Within r²SCAN, an O atom (bonded to 3 In; to 3 In and 1 Ga without the defect; 3.58 Å from the defect) at an O vacancy (charge +2; the missing O was bonded to 2 In, 1 Ga and 1 Zn; nearest metals Zn at 1.9 Å, Ga at 2.0 Å, In at 2.4 Å, In at 2.6 Å and Ga at 3.3 Å) in amorphous In-Ga-Zn oxide (In:Ga:Zn = 2:1:2) (remark: such values missed their lab check; a learned potential made the glass) is found to have a ¹⁷O QCC (C_Q) of 2.72 MHz and an asymmetry η_Q of the quadrupole coupling tensor of 0.82.